First-principles data

formula, case, theory, reacting Mo···C separation at the transition state [Å], reacting C···Ti separation at the transition state [Å]
TiN(100) (clean surface), "reaction Mo(CO)6 → Mo(CO)5* + CO* at a full inhibitor layer of pivalic acid (bound by tBuCOOH → C5H9O2* + ½ H2; 3.9 per nm²), less one molecule per cell,, 1.78 nm² supercell", r2SCAN+rVV10, 2.42, 3.30